First-principles data

When Mn2Pt3Pd3 (space group P1) is calculated with PET-OMat-S (machine-learned potential) (remark: doubtful), the elastic Debye temperature is 266.7 K.

When C3IN (space group P21/m) is calculated with r2SCAN+D3(BJ), the hole mass (harmonic mean over directions) is 2.088 m_e.

We ran HSE06 hybrid DFT on ordered Ba0.25Sr0.75HfO3 (space group Amm2) (remark: doubtful: the pseudopotential, basis or grid may have caused an error) and found that its calculated band gap is 5.06 eV.

When C2F6Se (space group P21/m) (at 3 GPa) is calculated with evGW0@r2SCAN, the calculated band gap is 6.53 eV.

We ran r2SCAN meta-GGA on Y3ScO6 (space group R3) (-1.6% uniaxial strain along [0001]) and found that its mean electron effective mass is 0.73 electron masses.

We ran r2SCAN+rVV10 on Hf2ZrS4Te2 (space group P-3m1) and found that its lattice constant a is 3.743 Å, its lattice constant c is 18.64 Å, its density is 6.107 g/cm³ and its mean distance to the nearest neighbour is 2.624 Å.

When Fe5Ni4Si3 (space group Imm2) (Imm2 order with 83% unlike pairs) is calculated with HSE06 hybrid DFT, the calculated band gap is 0.00 eV.

We ran r2SCAN meta-GGA on Ba3Au2Zn2P4 (space group P-3m1) and found that its lattice constant a is 4.320 Å, its lattice constant c is 16.55 Å, its density is 6.585 g/cm³, its mean distance to the nearest neighbour is 2.700 Å, its shortest distance from Ba to its first shell of neighbours is 3.242 Å and its longest distance from Ba to its first shell of neighbours is 3.689 Å.